Calculated properties

compound & symmetry & system & theory & remark & result \\
\hline
Hf & P63/mmc & Pt on Hf's site & DFT-r2SCAN & - & local magnetic moment on Pt 0 μB; defect relaxation volume -10.6 Å^3; shortest Pt-Hf interatomic distance 3.04 Å \\
rearranged form of bare β-Ga2O3(010), then modified (O replaced by 2 Cl: 2.9 per nm²) & - & recoil ejection of Cl from the surface, kick along the outward normal to the Cl atom, which has 1 Cl-Ga bond to the surface and is outermost, 1.37 nm² cell at 0 K & RPBE on r2SCAN geometries & not checked against measurements & rigid dissociation energy for loss of neutral Cl (no atoms relaxed) 3.72 eV \\
amorphous In-Ga-Zn oxide (In:Ga:Zn = 1:2:1) & - & O atom (bonded to 2 In, 1 Ga and 1 Zn; 3.14 Å from the defect) at an O vacancy (charge +2; the missing O was bonded to 2 Ga and 1 Zn; nearest metals Zn at 2.1 Å, Ga at 2.3 Å, Ga at 2.9 Å, Ga at 3.0 Å and Zn at 3.7 Å) & DFT-r2SCAN & not checked against measurements; a learned potential made the glass; without the cell's charged background, about 0.2 eV higher per unit of positive charge; with the core hole its sign may differ & initial-state O 1s core-level shift (CLS) from the mean O binding energy in the defect-free film -0.06 eV; initial-state O 1s core-level shift (CLS) from the same atom's binding energy in the pristine structure 0.07 eV \\
bilayer of H-WSTe (Te-W-S from the bottom) on H-WSTe (S-W-Te from the bottom) in AbA BcB stacking & - & sites lettered from the bottom, anions in capitals & rev-vdW-DF2 & not checked against measurements & electrostatic potential difference (vacuum above minus vacuum below) -19.1 mV; ω_shear (rigid layers) 13.7 1/cm; rigid-layer breathing mode frequency 24.1 1/cm; energy separation of the two uppermost valence bands at the K point 42 meV; difference in mean electrostatic potential at the atomic sites (upper layer minus lower) -15.0 mV \\
amorphous In-Ga-O with In:Ga = 1:5 & - & Ga atom (with a share of the trapped electrons; neighbours O at 1.82, 1.86 and 1.91 Å; nearest metal Ga at 2.43 Å; 1.27 Å from the defect) at an O vacancy (charge 0; the missing O was bonded to 1 In and 2 Ga; nearest metals Ga at 1.3 Å, Ga at 1.8 Å, In at 2.4 Å, Ga at 3.3 Å and Ga at 3.6 Å) & HSE06 ΔSCF on r2SCAN geometries & not checked against measurements; a learned potential made the glass & Ga 2p core-level binding energy shift relative to the Ga average in the defect-free film -1.11 eV \\
dissociation of adsorbed N2O into adsorbed NO and N on C2H5-precovered Ru(0001) (4.9 C2H5 per nm²) & - & 1.02 nm² cell & RPBE//rev-vdW-DF2 & not checked against measurements; the layer has a lower arrangement that the search missed; the search may have missed a lower arrangement of the layer & ΔE of reaction with adsorbates at infinite separation -2.04 eV \\
Al vacancy near the pseudomorphic Al0.25Ga0.75N/GaN(0001) interface & - & 6.1 Å into the Al0.25Ga0.75N from interface 2, the N face, (000-1), of GaN against Al0.25Ga0.75N, at a site bonded to 4 N & DFT-HSE06 & one site in one model; this method missed its lab check & isotropic 14N hyperfine splitting constant of the atom bearing the most spin density, in the -2 charge state 38.1 MHz \\
gaseous Pd(C11H21N2)2 (C11H21N2 has SMILES CC(=CC(C)=NC(C)C)[N-]C(C)C) & - & from the crystal with space group P-1, 2 formula units per primitive cell & rev-vdW-DF2 & - & total dipole moment 0.23 D; average palladium–nitrogen bond length 2.054 Å \\
amorphous In-Zn-O with In:Zn = 2:1 & - & O atom (bonded to 2 In and 1 Zn at 1.88 to 2.07 Å), defect-free, quenched sample 4 & r2SCAN with semicore states & such values missed their lab check; a learned potential made the glass & NQCC C_Q for ¹⁷O 5.22 MHz \\
a bilayer of GaSe-type Ga2SSe (S-Ga-Ga-Se from the bottom) on HfS2 in AbC AbbA stacking & - & sites lettered from the bottom, anions in capitals, strained to a common lattice & DFT (LDA) & not checked against measurements & spacing of the atomic planes bounding the van der Waals gap 2.846 Å; electrostatic potential difference (vacuum above minus vacuum below) 237.9 mV; ω_shear (rigid layers) 18.2 1/cm; rigid-layer breathing mode frequency 31.3 1/cm \\
alpha-quartz germanium oxide & P3_121, #152 & Hf-on-Ge substitution complexed with an O vacancy defect, charge +1, spin 1/2, about C1 symmetry, nucleus: O with 2 Ge at 1.73 to 1.77 Å, 1.77 Å from the atom with the most spin & DFT-HSE06 & this charge is never the stable one & smallest-magnitude principal value of the ¹⁷O hyperfine tensor -93.0 MHz; principal component of A(¹⁷O) with the second-largest magnitude -93.6 MHz; largest-magnitude principal value of the ¹⁷O hyperfine tensor -129 MHz; core spin-polarisation contribution to A_iso(¹⁷O) 7.54 MHz \\
CaMgSi2O6 (amorphous) & - & reaction Si-O + HF → Si-F + H-O of one molecule with one Si-O bond, at one 1.67 Å bond picked as typical, with the attacked Si bonded to 4 O, and the leaving O to 2 Si and 1 Ca at angles of 88° and 111° to the bond & r2SCAN on r2SCAN+rVV10 geometries & not checked against measurements; a learned potential made the glass; other bonds change too; the search is unsure in glasses with a metal & encounter complex energy relative to the infinitely separated molecule and glass -0.62 eV \\
reaction Mo(CH2CHCH2)Cp(CO)2* → MoCp(CO)2* + CH2CHCH2* on Mo(110) precovered with 9.1 NH per nm² & - & 1.75 nm² cell & harmonic transition-state theory on RPBE//rev-vdW-DF2 & the layer has a lower arrangement that the search missed; the layer rearranges into a higher form than its reference, and a lower one may exist; the barrier may be far too high, as the top wasn't joined to the reactant; no saddle, as the path falls straight to the products; may be too fast, as any rise to the separated fragments isn't counted & log10(reaction probability per collision from the gas) at 300 °C, site blocking by the layer ignored -16.3 \\
interstitial oxygen just below the scandium-terminated (010) surface of ScSi & - & axes c < a < b, 1.7 O atoms/nm², most stable site 2.15 to 4.3 Å deep & rev-vdW-DF2 & run without spin, though it may be magnetic & smallest of the three oxygen vibration frequencies in the rigid-lattice approximation 339 1/cm; O vibrational frequency (second highest of three modes, frozen lattice) 357 1/cm; vibrational wavenumber of O in the frozen host (highest of its three modes) 399 1/cm \\
InAl3As4 & P-43m & Se on As's site, an ordered alloy, in the growth that favours it most, with chemical potentials relative to the elements of -1.18 eV for Se and -0.5 eV for As & r2SCAN with HSE06 band edges + a hydrogenic model with r2SCAN's band mass & not checked against measurements & formation energy at the VBM for charge state 0 1.43 eV \\
ZnSe (zinc monoselenide) & - & P-on-Se substitution, charge -1 & DFT-r2SCAN & such values missed their lab check, which had only other elements & initial-state chemical shift of the Zn 2p binding energy with respect to the defect-free host, averaged over 4 atoms located 2.3 Å from the center of the defect -0.62 eV; initial-state chemical shift of the Se 3d binding energy with respect to the defect-free host, averaged over 11 atoms located 4.0 Å from the center of the defect -0.39 eV \\
Ti2CN & I4_1/amd, #141 & Pt-on-N substitution, an ordered alloy & DFT-r2SCAN & not checked against measurements & E_sol(Pt) vs. bulk Pt and N2 6.74 eV \\
GaN (gallium mononitride) & - & interstitial Rh atom, charge +2, spin 1/2, about Cs symmetry, nucleus: Ga with 4 N at 1.92 to 1.96 Å, 3.88 Å from the atom with the most spin & DD-PBE0 on HSE06 geometries & - & ⁶⁹Ga nuclear quadrupole coupling eQV_zz/h 12.1 MHz; net unpaired spin inside the atomic Voronoi polyhedron 0.009 electrons \\
the aqueous cleavage of the Si-N bond of Si(OH)3-NHSiH3 (a cluster model of silicon nitride) by acid hydrolysis with H3O⁺ & - & 4 further explicit waters, etchant at 1 mol/L, associative path & LC-ωPBE-D3(BJ)/SMD//B3LYP-D4 & this method missed its lab check; in ωB97M-V/SMD it lies below a neighboring minimum, so is no barrier from that side & relative free energy of the second transition structure (H transfer) at 25 °C, with the sum of the isolated reactants set to zero 20.0 kJ mol⁻¹ \\
bixbyite indium sesquioxide & - & Ge-on-In substitution complexed with a Mg-on-In substitution, charge 0, on the In site with 6 O at 2.18 Å and the In site with 6 O at 2.13 to 2.23 Å, atom: O with 1 Ge at 1.91 Å, 2 In at 2.17 to 2.23 Å and 1 Mg at 2.38 Å, 1.9 Å from the defect & DFT-r2SCAN & - & ground-state partial charge on oxygen from Bader analysis -1.32 e; shift in the QTAIM atomic charge of O from its value in the defect-free crystal -0.03 e \\
ordered Hf0.5Zr0.5O2 & Pc, #7 & Al-on-Zr substitution complexed with an O vacancy defect, polar orthorhombic phase, Hf and Zr in alternate (001) planes, charge 0, spin 1/2, on the O site with 2 Hf and 2 Zr at a mean 2.19 Å, about C1 symmetry, nucleus: O with 2 Hf at 2.14 to 2.23 Å and 2 Zr at 2.16 to 2.24 Å, 2.24 Å from the atom with the most spin & r2SCAN on HSE06 geometries & - & e²qQ/h for ¹⁷O -1.27 MHz; net unpaired spin inside the atomic Voronoi polyhedron 0.054 electrons \\
the reaction Ru(acac)2(CO)2* + H* → Ru(acac)(CO)2* + Hacac* on Al/Ru-terminated RuAl(110) & - & Hacac: acetylacetone (enol), acac: acetylacetonate & harmonic transition-state theory on r2SCAN+rVV10//rev-vdW-DF2 & the same calculation in rev-vdW-DF2 missed its lab check on barriers; the energy of spin polarization is rev-vdW-DF2's; the saddle is only one stage's, and another may be higher; DFT didn't follow the whole path; the slab's lower magnetic state isn't used & log₁₀(k_1/s⁻¹), forward step, per site with θ = 1 for each adsorbed reactant, T = 200 °C -13.9; log₁₀(k_1/s⁻¹), forward step, per site with θ = 1 for each adsorbed reactant, T = 300 °C -8.9; log₁₀(k_1/s⁻¹), forward step, per site with θ = 1 for each adsorbed reactant, T = 400 °C -5.4; log10(k_rev/s⁻¹) at 300 °C, per site at unit coverages -12.1 \\
electron-impact ionization of V(tBu)Cl3 in the gas phase with cleavage to tBu⁺ + neutral VCl3, leaving 2 free electrons & - & - & B2GP-PLYP-D3(BJ)//ωB97X-D3(BJ) & not checked against measurements; spin-contaminated & thermochemical threshold E_th(0 K) 8.19 eV \\
elementary step CH3C(O)CC(CH3)O* → CH3CCC(CH3)O* + O* at the Co/Si-terminated (110) surface of CoSi2 & - & - & harmonic transition-state theory on optB88-vdW//rev-vdW-DF2 & the same calculation in rev-vdW-DF2 missed its lab check on barriers & log10(k_rev/s⁻¹) at 300 °C, per site at unit coverages -2.2 \\
reaction Ni(tmeda)* → Ni(CH3N(CH3)CH2CHN(CH3)CH3)* + H* on Al-terminated NiAl(100) & - & tmeda: tetramethylethylenediamine & harmonic transition-state theory on RPBE//rev-vdW-DF2 & the barrier may be too low, as DFT didn't follow the whole path & base-10 logarithm of the forward reaction rate constant in s⁻¹ at 200 °C 3.5; base-10 logarithm of the forward reaction rate constant in s⁻¹ at 300 °C 5.3; base-10 logarithm of the forward reaction rate constant in s⁻¹ at 400 °C 6.6; log10(k_rev/s⁻¹) at 300 °C, per site at unit coverages 1.4 \\
interstitial H near the interface of amorphous Al2O3 on ZnO(11-20) & - & 1.9 Å into the amorphous Al2O3 from interface 1, bonded to 1 O at charge +1, bonded to 1 Al at charge -1 & HISS & one site in one model; a metastable level in HSE06; the same calculation in HSE06 missed its lab check & defect transition level (0/-1) above E_V of ZnO 2.22 eV \\
gaseous MoO2I2 & - & name: diiododioxomolybdenum & G0W0@ωB97X-D3(BJ)//ωB97X-D3(BJ) & not checked against measurements & IE of occupied level 1, numbered from the top with degenerate levels merged 10.2 eV; IE of occupied level 2, numbered from the top with degenerate levels merged 10.4 eV; IE of occupied level 3, numbered from the top with degenerate levels merged 10.6 eV; IE of occupied level 4, numbered from the top with degenerate levels merged 11.0 eV; IE of occupied level 5, numbered from the top with degenerate levels merged 11.7 eV; IE of occupied level 6, numbered from the top with degenerate levels merged 12.1 eV \\
reaction Al(hfac)Cl* → AlCl* + hfac* on Al/Cu-terminated θ-CuAl2(101) & - & hfac: hexafluoroacetylacetonate & optB88-vdW//rev-vdW-DF2 & the same calculation in rev-vdW-DF2 missed its lab check; the saddle has no imaginary mode on a rigid slab & forward barrier E_a,fwd, referenced to the adsorbed reactant 1.51 eV \\
[Pb(NH3)2(H2O)3]²⁺(aq) + NH3(aq) ⇌ [Pb(NH3)3(H2O)2]²⁺(aq) + H2O & - & - & ωB97M-V/SMD//B3LYP-D4 with 12 explicit outer waters & this method missed its lab check; the method's mean absolute error on like measurements is 2.5 log units & log10 of the complex formation constant at 25 °C 0.5; standard Gibbs energy of reaction (Δ_rG°) at 25 °C -3.1 kJ mol⁻¹ \\
amorphous HfO2 with 6.7 F per nm² & - & Cl atom (bonded to Al) of intact adsorbed AlCl3, coverage 0.84 per nm² & HSE06 ΔSCF on r2SCAN+rVV10 geometries & its lab check passed, but had no case like this; one small patch, and a learned potential made the glass; the surface is metastable, as it has a lower form & binding energy E_b of the chlorine 2p3/2 level with respect to the vacuum level of the surface without adsorbates (calibrated to one measured line) 205.63 eV \\
substitutional P on the Ge site with added H near the GeO2/Ge(001) interface & - & 3.6 Å into the Ge from interface 1 & DFT-HSE06 & one site in one model; one charge is only metastable; this method missed its lab check & (+2/+1) charge transition level above the Ge VBM -0.38 eV; (+1/0) charge transition level above the Ge VBM -0.24 eV \\
amorphous In-Ga-Zn oxide (In:Ga:Zn = 2:1:2) & - & O atom (bonded to 1 In, 1 Ga and 1 Zn; 3.30 Å from the defect) at interstitial H (charge +1; as a hydroxyl; nearest metals In at 2.6 Å, Zn at 2.7 Å, In at 2.7 Å, Ga at 2.7 Å and In at 3.0 Å) & DFT-r2SCAN & not checked against measurements; a learned potential made the glass; without the cell's charged background, about 0.2 eV higher per unit of positive charge; with the core hole its sign may differ & initial-state O 1s core-level shift (CLS) from the mean O binding energy in the defect-free film -0.09 eV; initial-state O 1s core-level shift (CLS) from the same atom's binding energy in the pristine structure 0.06 eV \\